Calculations on tetragonal Be₂SnSiAs₄ (space group I4̄, no. 82) (+1.6% biaxial strain in the (110) plane, other dimensions held) with PET-OMat-S (machine-learned potential) yield an elastic strain energy of 5.475 meV per atom and an average of the two in-plane principal stresses (tension taken as positive) of 2.489 GPa.
Calculations on tetragonal CsNbO₃ (space group P4mm, no. 99) (on the lattice of TlNbO3) with HSE06 yield a calculated lowest direct band-gap energy E_dir of 4.152 eV.
With r2SCAN+rVV10, we obtain for orthorhombic Y₂RhGe (space group Amm2, no. 38) a volume per atom of 22 Å³ per atom.
Calculations on orthorhombic CaHAs (space group Pnma, no. 62) with PBEsol yield a volume per atom of 18 Å³ per atom.
Calculations on orthorhombic ordered Hg₀.₅Zn₀.₅S (space group Pna2₁, no. 33) with PET-MAD-S 1.6 (machine-learned potential) yield a min. optical phonon freq. at Γ (imag. as negative) of 27.03 cm-1.
With HSE06, we obtain for tetragonal La₂PtSe (space group P4/mmm, no. 123) a density of states within about 0.2 eV of the Fermi energy of 0.797 states/eV per atom and an average band velocity magnitude at EF of 4.734 10⁵ m/s.
Calculations on tetragonal Cu₃AlS₄ (space group I4̄2m, no. 121) (+1.5% uniaxial strain along [001]) with HSE06 yield a volume per atom of 18 Å³ per atom.
With HSE06, we obtain for tetragonal Ru₃HgSiGe (space group I4/mmm, no. 139) a c33 of 325.7 GPa, a c44 of 51.17 GPa, a Voigt-Reuss-Hill Poisson ratio ν_VRH of 0.340, a vL (polycrystal) of 5.213 km/s, a transverse acoustic velocity vT in polycrystalline form of 2.570 km/s and an elastic Debye temperature θD of 355.7 K.
With r2SCAN+D3(BJ)-ATM, we obtain for trigonal BaLuO₆Br (space group P312, no. 149) (at 9 GPa) a min. optical phonon freq. at Γ (imag. as negative) of -92.63 cm-1, an average ε∞ of 3.709 and a static refractive index n(0) averaged over directions of 1.926.
Calculations on Ba2ZrGeO6 (space group P4/mmm) with HSE06 yield a ΔHf of -2.8 eV/atom.
With optB88-vdW, we obtain for orthorhombic SnCl₃Br (space group Pmn2₁, no. 31) (remark: without LO-TO splitting) a highest optical phonon frequency at Γ of 351 cm-1.
Calculations on MgCd4Se4S (space group P1) with PET-OMAD-S+D3(BJ) (machine-learned potential) yield a GH of 13.34 GPa, an E_VRH of 37.08 GPa, a maximum phonon frequency at Γ (simulation cell) of 346.1 cm-1, a mixing enthalpy with respect to I4̄ MgCd₄S₅ and I4̄ MgCd₄Se₅ of 0.017 meV per atom, a Voigt-Reuss-Hill Poisson ratio ν_VRH of 0.389 and a vL (polycrystal) of 3.754 km/s.
With HSE12s, we obtain for tetragonal AgSc₄Zr (space group P4/mmm, no. 123) a density of states within about 0.2 eV of the Fermi energy of 0.960 states/eV per atom.
Calculations on tetragonal LaTiAu₂Ga (space group I4̄m2, no. 119) with MS-PBEl yield a ΔHf of -0.7 eV/atom.
Calculations on triclinic Ge₄RuP₄ (space group P1, no. 1) (-1.5% biaxial strain in the (001) plane) with PET-MAD-S 1.6 (machine-learned potential) yield a volume per atom of 18 Å³ per atom.
With PBEsol, we obtain for monoclinic ScInAl₂N₄ (space group C2/m, no. 12) (-1% biaxial strain in the (001) plane) a calculated lowest direct band-gap energy E_dir of 2.125 eV.
With mBEEF, we obtain for tetragonal CsKLi₂Se₂ (space group P4mm, no. 99) a ΔHf of -1.3 eV/atom.
Calculations on cubic AgCu₄Sn (space group F4̄3m, no. 216) with MACE-MPA-0 (machine-learned potential) yield a ΔHf of 0.0 eV/atom.
With rVV10, we obtain for rhombohedral SrBi₂O₄ (space group R3̄m, no. 166) (+4.5% uniaxial strain along [11-20], other dimensions held) a min. optical phonon freq. at Γ (imag. as negative) of 41.69 cm-1.
Calculations on tetragonal YTiInAl (space group P4mm, no. 99) with LDA (remark: not the ground state) yield a density of states within about 0.2 eV of the Fermi energy of 0.961 states/eV per atom, an average band velocity magnitude at EF of 2.338 10⁵ m/s, a spin polarisation near the Fermi level of -0.66 % and a maximum local spin moment of 0.301 μ_B.
Calculations on cubic K₃VSe₄ (space group I4̄3m, no. 217) with PBEsol yield a me* of 0.98 m_0.
With rev-vdW-DF2, we obtain for tetragonal Ba₂Ag (space group I4/mmm, no. 139) (remark: without LO-TO splitting) a highest optical phonon frequency at Γ of 91 cm-1.
With PBEsol, we obtain for Y3ScO6 (space group R-3) (+1% uniaxial strain along [11-20]) an elastic strain energy of 0.804 meV per atom and a uniaxial stress (tension positive) of 1.862 GPa.
With HSE06, we obtain for Nb₂GeC MAX phase (space group P6₃/mmc, no. 194) (remark: without LO-TO splitting) a highest optical phonon frequency at Γ of 634 cm-1.